At the HSE06 level, an As vacancy near the interface of Al2O3 on cation-terminated In0.5Ga0.5As(001) (2.0 Å into the In0.5Ga0.5As from interface 1, the upper cation-terminated (001) face of In0.5Ga0.5As against Al2O3, at a site bonded to 2 Ga + 2 In) (remark: one site in one model; one charge is only metastable; includes a wider rearrangement of the stack; this method missed its lab check; includes rebonding) shows a vertical level above valence band of In0.5Ga0.5As (charge +2 to +1) of 0.60 eV, a relaxation energy after the vertical transition (charge +2 to +1) of 1.69 eV and a mass-weighted displacement ΔQ between the charge states (+2/+1) of 56.1 amu^½ Å.